First-principles data

When a copper-on-zirconium substitution in monoclinic zirconia (charge +1, spin 1, about C1 symmetry, nucleus: Zr with 7 O at 2.07 to 2.19 Å, 4.46 Å from the atom with the most spin) is calculated with HSE06 (remark: not checked against measurements; a lower, rearranged state exists), the ⁹¹Zr quadrupole coupling constant CQ is -43.9 MHz and the ηQ is 0.18.
When a Ga atom (bonded to 4 O; to 5 O without the defect; 2.20 Å from the defect) at an O vacancy holding one H (charge +1; as H on metal; the missing O was bonded to 3 Ga; nearest metals Ga at 1.7 Å, Ga at 1.8 Å, Ga at 2.2 Å, Ga at 3.5 Å and Ga at 3.5 Å) in non-crystalline Ga-Zn oxide of metal composition Ga:Zn = 5:1 is calculated with r2SCAN (remark: not checked against measurements; a learned potential made the glass; without the cell's charged background, about 0.2 eV higher per unit of positive charge; with the core hole its sign may differ), the initial-state contribution to the Ga 1s binding energy shift from the average over Ga atoms in the defect-free film is 0.67 eV and the change in the atom's initial-state Ga 1s binding energy on introducing the defect is 0.15 eV.
When SiClF* dissociation to SiCl* + F* over the hexagonal MoSi2(10-11) surface with Si termination is calculated with harmonic transition-state theory on r2SCAN+rVV10//rev-vdW-DF2 (remark: the same calculation in rev-vdW-DF2 missed its lab check on barriers), the log10 k_fwd (s⁻¹) at 200 °C is 8.3, the log10 k_fwd (s⁻¹) at 300 °C is 9.0, the log10 k_fwd (s⁻¹) at 400 °C is 9.5 and the log10 kb (s⁻¹ per site, unit coverages) at 300 °C is 8.3.
We ran r2SCAN-D4//ωB97X-D3(BJ) on the gas-phase dissociative electron attachment e⁻ + GeEt → Ge + C2H5⁻ (remark: not checked against measurements; an atom's spin-orbit lowering may be too small) and found that its 0 K thermochemical limit for the reaction is 2.74 eV.
When the reaction Ir(EtCp)(chd)* + H* → Ir(chd)* + EtCpH* on Ir(111) (EtCpH: 1-ethylcyclopentadiene, chd: 1,3-cyclohexadiene) is calculated with rev-vdW-DF2 (remark: this method missed its lab check; the path may rise further; only an estimate, as no saddle converged), the Ea relative to separately adsorbed reactants is 1.37 eV.
We ran transition-state theory on optB88-vdW//r2SCAN+rVV10 on the reaction Ru(tmm)(CO)3 → C7H5O3Ru* + H* (by C-H scission; Ru(tmm)(CO)3 = tricarbonyl(trimethylenemethane)ruthenium) on bare Mo(110) (1.12 nm² cell, gas at 10 Pa) (remark: r2SCAN+rVV10 missed its lab check on sticking probabilities; with estimated vibrations) and found that its log10 of the rate constant of the reverse reaction in s⁻¹ at 250 °C is 5.3 and its log10 of the reactive sticking coefficient at 250 °C is 0.0.
When initially bare Cu(111), after adsorbing 27.3 F per nm² (0.66 nm² cell) is calculated with r2SCAN+rVV10 (remark: a rebuilt layer, which a real surface needn't reach), the mean net atomic charge (Bader) of added F with 3 Cu neighbors is -0.72 e and the mean F-Cu bond length for added F bonded to 3 Cu is 2.031 angstrom.
When an N atom (in C7H14HfN3; bonded to 2 C and Hf; accepting an H bond from N) of the adsorbed product of the step N-Hf(C5H5)(NMe2)2* + N2H4 → N-Hf(C5H5)(NMe2)(NHNH2)* + HNMe2 (earlier: HfCp(NMe2)3 binds at N-H and loses NMe2 as HNMe2) on (0001)-oriented β-Si3N4 with surface concentrations of 6.0 × 10¹⁴ NH2/cm² and 6.0 × 10¹⁴ NH/cm² (adsorbed at a surface density of 0.67 × 10¹⁴ per cm²) is calculated with r2SCAN ΔSCF on r2SCAN+rVV10 geometries (remark: not checked against measurements; the product may have lower forms), the binding-energy shift of the N 1s photoelectron line from that of N with 2 C and one Hf as bonded neighbours in the gaseous HfCp(NMe2)3 precursor is -1.33 eV, the initial-state component of the N 1s chemical shift with respect to N with one Hf and 2 C neighbours in cyclopentadienyl tris(dimethylamino)hafnium vapour is -0.54 eV and the core-hole screening contribution to the N 1s BE shift (referenced to N with 2 C and one Hf as bonded neighbors in HfCp(NMe2)3 vapor) is -0.79 eV.
We ran r2SCAN+rVV10 on w-BN with a 180° domain wall on (11-20) (armchair inversion domain boundary, -4% biaxial strain perpendicular to the c axis) (remark: not checked against measurements; small changes of the gap are unreliable) and found that its computed electronic band gap (of a single domain, on the supercell's k-mesh) is 5.25 eV, its computed electronic band gap (with the walls, on the supercell's k-mesh) is 5.24 eV, its upward shift of the valence band top from its single-domain position is -0.03 eV and its conduction band edge relative to a single domain's is -0.04 eV.
When a substitutional silver atom next to hydrogen at an interstitial site in Si (silicon) (charge +1, spin 1/2, about C1 symmetry, nucleus: Si with 4 Si at 2.36 to 2.37 Å, 3.76 Å from the atom with the most spin) is calculated with DD-PBE0 on HSE06 geometries (remark: the isotropic part lacks core polarization), the ²⁹Si isotropic hf coupling (Axx + Ayy + Azz)/3 is -16.8 MHz and the b(²⁹Si) (A∥ = a + 2b) is -4.38 MHz.
We ran RPBE//rev-vdW-DF2 on the reaction Rh(acac)(cod)* → Rh(cyclo[CH2CH2CHCHCH2CHCHCH])(acac)* + H* on Rh(111) precovered with 1.3 acac per nm² (1.57 nm² cell, acac: acetylacetonate, cod: 1,5-cyclooctadiene) (remark: the reactant is unbound in this method, so this means little) and found that its activation energy (Ea) relative to the adsorbed reactant state is 1.22 eV.
We ran LAK on r2SCAN geometries on an In atom (bonded to 6 O; to 5 O without the defect; 2.77 Å from the defect) at interstitial H (charge -1; as a hydroxyl; nearest metals In at 2.7 Å, In at 2.8 Å, In at 2.9 Å, Ga at 2.9 Å and Zn at 3.1 Å) in amorphous In-Ga-Zn oxide (In:Ga:Zn = 3:1:1) (remark: such values missed their lab check, which had only other elements; a learned potential made the glass; it may ionize in a larger cell; metals trap two of the electrons, and in HSE06 such forms are almost never as stable as charge +1; includes a lasting rearrangement of the glass) and found that its indium-115 quadrupolar coupling C_Q is -171 MHz.
When dissociative electron ionisation of an isolated VOBr molecule into VO⁺, atomic bromine and 2 outgoing electrons is calculated with B2GP-PLYP-D3(BJ)//ωB97X-D3(BJ) (remark: not checked against measurements), the 0 K thermochemical limit for the reaction is 11.07 eV.
We ran r2SCAN on an O atom (bonded to 1 In, 1 Ga and 1 Zn; 2.28 Å from the defect) at interstitial H (charge -1; as a hydroxyl; nearest metals Zn at 2.6 Å, Ga at 2.6 Å, In at 2.8 Å, Ga at 2.9 Å and Zn at 3.3 Å) in amorphous indium gallium zinc oxide with an atomic ratio of In:Ga:Zn = 3:2:1 (remark: such values missed their lab check; a learned potential made the glass; metals trap two of the electrons, and in HSE06 such forms are almost never as stable as charge +1; includes a lasting rearrangement of the glass) and found that its C_Q(¹⁷O) is -3.35 MHz and its asymmetry parameter η of the electric field gradient tensor is 0.85.
We ran LDA on antiparallel bilayer SnS2 sliding from AbC AcB to AbC BaC stacking (εxx = εyy = +2%, atomic planes listed from the bottom, A/B/C for anions and a/b/c for cations) (remark: not checked against measurements) and found that its energy per unit length of a shear soliton (FK model) is 0.862 eV/nm, its tensile domain-wall energy per unit length in the FK model is 1.369 eV/nm and its Frenkel–Kontorova width of a tensile-type domain wall is 4.54 nm.
When the gas-phase ion-pair formation e⁻ + BaF → Ba⁺ + F⁻ + e⁻ is calculated with B2GP-PLYP-D3(BJ)//ωB97X-D3(BJ) (remark: not checked against measurements), the 0 K thermochemical limit for the reaction is 7.68 eV.
We ran r2SCAN+rVV10 on r2SCAN geometries on amorphous La2O3 with one added Na atom (+1 charge state, average over supercells) (remark: not checked against measurements; a learned potential made the glass; a lower path may be missing) and found that its energy barrier to migrate 10 Å from the most stable site is 2.74 eV.
When a lanthanum-on-carbon substitution in 4H-silicon carbide (P6_3mc, no. 186) (2b site, CN = 4 (Si), d_avg = 1.88 Å) is calculated with r2SCAN, the Bader charge on La for defect charge state q = +4 is 1.50 e, the Bader charge on La for defect charge state q = 0 is 1.30 e and the Bader charge on La for defect charge state q = -1 is 1.30 e.
When fluorine at an interstitial site in diamond (carbon) (electrically neutral, paramagnetic with 1 unpaired e⁻) is calculated with PBEsol (remark: from a small supercell, whose images affect the defect strongly; rough, as an atom is too loosely held to be harmonic), the F self-force constant along the softest principal axis is 4.6 eV/Å², the on-site force constant of F along the intermediate principal axis is 12.2 eV/Å² and the maximum principal value of the onsite force-constant tensor Φii of the fluorine atom is 70.4 eV/Å².
When the aqueous cleavage of the Si-O bond of Si(OH)3-OSiH3 (a cluster model of SiO2) by OH⁻ (2 further explicit waters, etchant at 1 mol/L, associative path) is calculated with PBE0-D3(BJ)/SMD//B3LYP-D4 (remark: this method missed its lab check), the Gibbs free energy of the reactant complex relative to the separated reactants at 25 °C is -27.4 kJ/mol, the ΔG‡(TS1) vs. separated reactants (Si–O formation, 25 °C) is 28.9 kJ/mol, the Gibbs energy of the addition intermediate at 25 °C measured from the isolated reactants is 0.0 kJ/mol, the relative free energy of TS2 at 25 °C (Si-O cleavage, separated reactants taken as zero) is 19.7 kJ/mol and the free energy of the product complex with respect to the isolated reactants at 25 °C is -31.7 kJ/mol.
When an ordered monolayer of the alcohol C12H26O (R-OH → RO* + ½ H2, R = dodecyl) on bare W(110) (4.04 molecules per nm², 2 per cell) is calculated with optB88-vdW on rev-vdW-DF2 geometries (remark: not checked against measurements), the reaction energy per molecule relative to the uncoated surface and gas-phase molecules (negative = favorable) is -2.91 eV.
When an N atom (in C6H6N; bonded to H and C, and to 3 Mg of the surface; donating 2 H bonds to O) of the adsorbed product of the step OH* + aniline → NHPh* + H2O on hydroxyl-terminated MgO(111) with 13.1 bridging OH groups per square nanometer (adsorbed at a surface density of 1.09 × 10¹⁴ per cm²) is calculated with PBEsol ΔSCF on r2SCAN+rVV10 geometries (remark: the product may have lower forms), the N 1s XPS peak position on a binding-energy scale zeroed at the adsorbate-free surface's vacuum level and calibrated with one measured line is 400.18 eV.
When the fragmentation of adsorbed CH3C(C)CH2 into CH3CC and CH2 adspecies on Al-terminated Al3Ta(110) is calculated with harmonic transition-state theory on optB88-vdW//rev-vdW-DF2 (remark: the same calculation in rev-vdW-DF2 missed its lab check on barriers), the log10 k_fwd (s⁻¹) at 200 °C is 1.3, the log10 k_fwd (s⁻¹) at 300 °C is 3.5, the log10 k_fwd (s⁻¹) at 400 °C is 5.0 and the log10 kb (s⁻¹ per site, unit coverages) at 300 °C is 6.2.
When an O atom (bonded to 1 Ga and 2 Zn at 1.84 to 1.95 Å) in non-crystalline Ga-Zn oxide of metal composition Ga:Zn = 1:5 (undefected host, quenched structure no. 1) is calculated with r2SCAN (remark: such values missed their lab check; a learned potential made the glass; the sign means little, as η is near 1), the C_Q(¹⁷O) is 3.90 MHz and the asymmetry parameter η of the electric field gradient tensor is 0.98.